Computed values

According to PBEsol+DMFT, NiMn2Te4 in I41/amd has a largest lasting magnetic moment of any d shell in the paramagnetic regime of 2.901 Bohr magnetons and a largest instantaneous d-shell moment m_inst of 3.176 Bohr magnetons.